formula & symmetry & system & functional & remark & result \\
\hline
Co & #225 & $\mathrm{Si_{Co}}$ center & DFT-PBEsol & the same calculation in RPBE missed its lab check & isotropic elastic dipole (positive for lattice expansion) -1.0 eV \\
Ni & #225 & $\mathrm{Ag_{Ni}}$ center & RPBE & this method missed its lab check & isotropic elastic dipole (positive for lattice expansion) 8.1 eV \\
face-centered cubic Au & - & $\mathrm{Mg_{Au}}$ center & DFT (r2SCAN) & the same calculation in PBEsol missed its lab check & isotropic elastic dipole (positive for lattice expansion) -0.9 eV \\
B2 NiAl & - & $\mathrm{Li_{Ni}}$ center & RPBE & not checked against measurements & isotropic elastic dipole (positive for lattice expansion) 2.5 eV \\
zinc-blende GaAs & - & $\mathrm{B_{As}}$ center, lowest-energy configuration for each charge state & hybrid DFT (HSE06) & - & principal value of the isotropic elastic dipole tensor, P, for q = -2 and E$_F$ = E$_{VBM}$ (positive = expansive) -8.0 eV \\
NiSi$_2$ & #225 & $\mathrm{Sb_{Si}}$ center & RPBE & not checked against measurements & isotropic elastic dipole (positive for lattice expansion) 12.7 eV \\
zinc-blende SiGe & F-43m & interstitial Zn, an ordered alloy, in the lowest form on its migration path & DFT-PBEsol & a rival form or path lies close; not checked against measurements & principal value of the isotropic elastic dipole tensor, P, for q = +2 and E$_F$ = E$_{VBM}$ (positive = expansive) 6.9 eV \\
rock-salt ZrN & #225 & $\mathrm{Sb_{Zr}}$ center & DFT (r2SCAN) & not checked against measurements & isotropic elastic dipole (positive for lattice expansion) 8.9 eV \\
fcc Rh & - & $\mathrm{Mo_{Rh}}$ center & DFT (r2SCAN) & the same calculation in PBEsol missed its lab check & isotropic elastic dipole (positive for lattice expansion) 2.7 eV \\
MgO & #225 & $\mathrm{F_{O}}$ center, lowest-energy configuration for each charge state & DFT (r2SCAN) & not checked against measurements & principal value of the isotropic elastic dipole tensor, P, for q = +1 and E$_F$ = E$_{VBM}$ (positive = expansive) 2.1 eV \\
CaF2-type CoSi$_2$ & - & $\mathrm{Co_{Si}}$ center & DFT (r2SCAN) & not checked against measurements & isotropic elastic dipole (positive for lattice expansion) 0.4 eV \\
bcc Mo & - & $\mathrm{Cu_{Mo}}$ center & DFT (r2SCAN) & the same calculation in PBEsol missed its lab check & isotropic elastic dipole (positive for lattice expansion) -5.4 eV \\